Calculations on PdSe (space group P42/m) with LDA (remark: doubtful: it includes the strain energy of another functional's geometry) yield a ΔE_f of -0.30 eV atom⁻¹.
With PBEsol, we obtain for GaBi (space group P4/nmm) a ΔE_f of 0.03 eV atom⁻¹.
With MACE-MPA-0 (machine-learned potential), we obtain for PdCo5GeSi5 (space group Pmm2) a ΔE_f of -0.35 eV atom⁻¹.
Calculations on HfTiGe2O8 (space group I-42m) with PBEsol yield a ΔE_f of -2.35 eV atom⁻¹.
Calculations on RuCu (space group P-6m2) with PBE yield a ΔE_f of 0.32 eV atom⁻¹.
Calculations on MnCoNiSi (space group F-43m) with r2SCAN (remark: doubtful: it includes the strain energy of another functional's geometry) yield a ΔE_f of -0.48 eV atom⁻¹.
Calculations on RuNi2Cd (space group Fm-3m) with PBE yield a ΔE_f of 0.29 eV atom⁻¹.
In experiments on Hg2Br2 (I4/mmm), the formation enthalpy is -204.2 kJ/mol (single crystal, 298 K). Calculations on HgBr (space group P63mc) with PET-OMAD-S (machine-learned potential) (remark: doubtful: it includes the strain energy of another functional's geometry) yield a ΔE_f of -0.18 eV atom⁻¹.
Calculations on Rb2PbPBr (space group Cmmm) with PET-OMAD-S (machine-learned potential) yield a ΔE_f of -0.55 eV atom⁻¹.
Calculations on CoNiGe2 (space group Pmc21) with r2SCAN yield a ΔE_f of -0.19 eV atom⁻¹.
With MACE-MPA-0 (machine-learned potential), we obtain for NaV2S4 (space group P2/m) a ΔE_f of -0.98 eV atom⁻¹.
With PBEsol, we obtain for ordered Sn0.6Si0.4 (space group R3m) a ΔE_f of 0.12 eV atom⁻¹.